DFT results

We ran DFT-r2SCAN on HfZrGe2 (R-3m) and found that its ⟨q_Bader⟩(Hf) is 1.60 e, its ⟨q_Bader⟩(Zr) is 1.57 e and its ⟨q_Bader⟩(Ge) is -1.59 e.
When Ca₂Mg₃Ir₂Ga (Cm, No. 8) is calculated with DFT-r2SCAN, the ⟨q_Bader⟩(Ca) is 1.34 e, the ⟨q_Bader⟩(Mg) is 1.25 e, the ⟨q_Bader⟩(Ir) is -3.12 e and the ⟨q_Bader⟩(Ga) is -0.20 e.
We ran r2SCAN+rVV10 on vanadium dioxyfluoride (VO₂F) (Pnma, No. 62) and found that its ⟨q_Bader⟩(V) is 2.36 e, its ⟨q_Bader⟩(O) is -0.90 e and its ⟨q_Bader⟩(F) is -0.56 e.
We ran DFT-r2SCAN on La₂RuRh₄B₄ (Fmmm, No. 69) and found that its ⟨q_Bader⟩(La) is 1.55 e, its ⟨q_Bader⟩(Ru) is -0.46 e, its ⟨q_Bader⟩(Rh) is -0.46 e and its ⟨q_Bader⟩(B) is -0.20 e.
When Sm₃Rh₂ (R3̄, No. 148) is calculated with DFT-r2SCAN, the ⟨q_Bader⟩(Sm) is 1.21 e and the ⟨q_Bader⟩(Rh) is -1.81 e.
We ran DFT-r2SCAN on La₉B₃C₆I₅ (Pmmn, No. 59) and found that its ⟨q_Bader⟩(La) is 1.55 e, its ⟨q_Bader⟩(B) is 1.26 e, its ⟨q_Bader⟩(C) is -2.30 e and its ⟨q_Bader⟩(I) is -0.79 e.
When K₂PaTe₃ (C2/m, No. 12) is calculated with r2SCAN+rVV10, the ⟨q_Bader⟩(K) is 0.79 e, the ⟨q_Bader⟩(Pa) is 1.94 e and the ⟨q_Bader⟩(Te) is -1.18 e.
We ran DFT-r2SCAN on NbRhCuIn (F4̄3m, No. 216) and found that its ⟨q_Bader⟩(Nb) is 1.17 e, its ⟨q_Bader⟩(Rh) is -1.18 e, its ⟨q_Bader⟩(Cu) is -0.28 e and its ⟨q_Bader⟩(In) is 0.28 e.